Calculated properties

F-43m ZnTe containing 5.6×10²⁰ cm⁻³ of Al_Zn defects (3.12% of Zn sites), periodic dopant array, charge state q = 0, cell fixed to the undoped r2SCAN+rVV10 lattice, no SOC by r²SCAN (remark: not checked against measurements) -> change in VBM energy due to doping, with the host atom cores as reference -0.055 eV, band-unfolding weight of the VBM state 98 %, Al character at the top of the valence band 0.1 %, change in CBM energy due to doping, with the host atom cores as reference -0.074 eV, spectral weight retained by the conduction band edge 94 %, atom-projected weight of Al at the conduction band edge EC 4.2 %
HfC [Fm-3m], Y on Hf's site by optB86b-vdW on r2SCAN geometries (remark: not checked against measurements) -> dissolution energy of Y with elemental bulk Y and Hf as reference states 2.00 eV
Zr [P63/mmc], cleavage on the (0001) plane, cut between atomic planes 2.58 Å apart by r²SCAN (remark: r2SCAN probably overstates the clean faces' magnetism) -> unrelaxed E_sep (opening δ = 1.05 Å) 1.405 J m-2, unrelaxed E_sep (opening δ = 1.4 Å) 2.005 J m-2, unrelaxed E_sep (opening δ = 1.9 Å) 2.650 J m-2, unrelaxed E_sep (opening δ = 2.6 Å) 3.181 J m-2, unrelaxed E_sep (opening δ = 3.6 Å) 3.470 J m-2, unrelaxed cleavage energy at full separation 3.531 J m-2
a free-standing (100) film of 6 cation layers cut from polar orthorhombic (Pca21) HfO2, polar axis c, 1×2 cell, bare, doped with 1 Ta for Hf and 1 N for O per 51 Å² cell, dopants in the second cation layer by PBEsol on r2SCAN+rVV10 geometries (remark: the same calculation in r2SCAN+rVV10 missed its lab check; the doped film is only metastable; the doped film is only metastable with the dopants in the middle) -> Ta segregation energy relative to the central layer of the film, negative for favorable segregation -0.187 eV per Ta
polar orthorhombic (Pca21) ZrO2 with V on 12.5% of the cation sites and N on 6.25% of the anion sites, stress-free, one quasi-random Zr28V4O60N4 cell, lowest unconstrained path found for polarization reversal in 32 formula units by r2SCAN+rVV10 (remark: the polar phase is strongly distorted; a more distorted form of the stress-free polar phase is lower) -> volume per cation site at the transition state 33.90 Å^3, calculated band gap Eg (at the transition state) 2.13 eV
gaseous Ir(allyl)(CO), name: (allyl)(carbonyl)iridium by binary-encounter-Bethe (BEB) theory on G0W0 levels//ωB97X-D3(BJ) (remark: not checked against measurements) -> peak value of the total electron ionisation cross-section Q_ion 19.5 Å², incident electron energy at maximum ionization cross section 72 eV
amorphous In-Ga oxide (In:Ga = 1:2), Ga atom (neighbours O at 1.87, 1.96, 1.97 and 2.00 Å; H at 1.70 Å; nearest metal Ga at 3.04 Å; 1.7 Å from the defect) at an O vacancy holding one H (charge -1; as H on metal; the missing O was bonded to 3 In and 1 Ga; nearest metals Ga at 1.8 Å, In at 2.2 Å, In at 2.4 Å, In at 2.7 Å and Ga at 2.8 Å) by r2SCAN ΔSCF (remark: not checked against measurements; a learned potential made the glass; metals trap two of the electrons, and in HSE06 such forms are almost never as stable as charge +1; includes a lasting rearrangement of the glass; without the cell's charged background, about 0.2 eV higher per unit of positive charge) -> Ga 2p core-level binding energy shift relative to the Ga average in the defect-free film 0.33 eV
the aqueous equilibrium [As(C3H2O4)(OH)4]⁻ + C3H4O4 ⇌ [As(C3H3O4)2(OH)4]⁻, ligand, in any protonation state: malonate by ωB97M-V/SMD//B3LYP-D4 with 12 explicit outer waters (remark: not checked against measurements, and ωB97M-V/SMD's mean absolute error on binding constants is 2.5 log units) -> log Keq at 25 °C -0.3, standard reaction Gibbs energy at 25 °C 1.7 kJ mol⁻¹
wet-etch step in which HF in water breaks the Si-Ge bond of the SiGe cluster model SiH(GeH3)F-GeH3, extra explicit waters: 3, etchant: 1 M, mechanism: associative by ωB97M-V/C-PCM//B3LYP-D4 (remark: this method missed its lab check; in ωB97M-V/SMD it lies below a neighboring minimum, so is no barrier from that side) -> Gibbs energy of activation for TS1 measured from the separated reactants (Si-F formation and H transfer, 25 °C) 39.1 kJ mol⁻¹, G_rel of the 3rd TS (H transfer, T = 25 °C, zero at separated reactants) 58.1 kJ mol⁻¹
Al2Pt [Fm-3m], freestanding 0.83-nm-thick (110)-oriented thin film, 4-atomic-layer-thick film by r²SCAN -> optimized spacing between layers 1 and 2, counted from the top surface 1.987 Å, optimized spacing between layers 2 and 3, counted from the top surface 2.069 Å, optimized spacing between layers 3 and 4, counted from the top surface 1.987 Å
one H sitting in an O vacancy of amorphous In-Y oxide having In:Y = 5:1, charge +1, with H bonded to In at 1.95 Å, Y at 2.37 Å, In at 2.40 Å, Y at 2.54 Å, and 2.53 Å from the nearest O by r²SCAN (remark: a learned potential made the glass; this method's wavenumbers just missed their lab check) -> highest harmonic vibrational frequency of H 1145 1/cm, Bader net charge on hydrogen -0.56 e
H-terminated Si0.5Ge0.5(100)-(2×1) with one H per dimer atom, reaction Si-H* + ZrCp(NMe2)3 → Si-Zr(C5H5)(NMe2)2* + HNMe2 (ligand exchange on a hydrogen-ended surface), 1.22 nm² slab cell by RPBE//r2SCAN+rVV10 (remark: not checked against measurements; a lower path may exist; one random arrangement of the alloy) -> forward reaction barrier from the adsorbed state 0.73 eV, apparent activation energy (TS relative to the separated reactants) 1.23 eV, reverse activation energy from the adsorbed products -0.02 eV, overall reaction barrier, maximum energy rise from any state to a subsequent state, including product desorption 1.25 eV
CH2NH* → CH2N* + H*, Al/Cu-terminated η2-CuAl(001), axes b < c < a by RPBE//rev-vdW-DF2 -> activation energy from the adsorbed reactant 1.74 eV, apparent activation energy relative to the gas-phase reactant 0.24 eV
the gas-phase protolysis NbH3Cp2 + HI → NbH3CpI + CpH by PW6B95-D3(BJ)//ωB97X-D3(BJ) (remark: the same calculation in ωB97M-V missed its lab check on activation energies; one step's saddle wasn't found in DFT) -> enthalpy of the singlet transition state for step 2 of 2 relative to the separated reactants at 298 K 130.2 kJ mol⁻¹
step HF* → F* + H* on the Si-terminated Mo3Si(110) surface with a F precoverage of 17.7 nm⁻², simulation cell of 1.35 nm² in the surface plane by harmonic transition-state theory on r2SCAN+rVV10//rev-vdW-DF2 (remark: the same calculation in rev-vdW-DF2 missed its lab check on clean surfaces' barriers; the barrier may be too high, as the path starts above the reactants' lowest state; the surface itself rearranges; the layer rearranges into a higher form than its reference, and a lower one may exist) -> log10 γ (reaction probability per gas-phase collision with the surface, no blocking by the layer, 300 °C) -17.8
baddeleyite (ZrO2), Mg-vacancy pair (Mg_{Zr}–Va_{O}), charge -2, on the O site with 4 Zr at 2.15 to 2.27 Å, atom: Mg with 6 O at 2.02 to 2.43 Å, part of the defect by PBEsol ΔSCF on r2SCAN geometries (remark: such values missed their lab check, which had only other elements; the frozen core may make Mg's shifts 10 to 20% too large) -> ΔEB(Mg 2p) relative to Mg_Zr (q = -2) -0.17 eV